DFT results

Within DFT (r2SCAN), RuRh₂Al₈ (Immm) is found to have an intraband plasma frequency of 3.63 eV, a vF,rms of 5.31 ×10⁵ m/s, a ρ0λ product of 21.4 ×10⁻¹⁶ Ω m², a smallest intraband plasma frequency of 2.96 eV, a largest principal value of ωp of 4.27 eV and a ρλ product along the best axis of 18.0 ×10⁻¹⁶ Ω m². Within DFT (r2SCAN), CaPd₄GaSn₂ (R3̄m) is found to have an intraband plasma frequency of 5.90 eV, a vF,rms of 8.23 ×10⁵ m/s, a ρ0λ product of 11.9 ×10⁻¹⁶ Ω m², a smallest intraband plasma frequency of 4.52 eV, a largest principal value of ωp of 6.48 eV and a ρλ product along the best axis of 10.0 ×10⁻¹⁶ Ω m².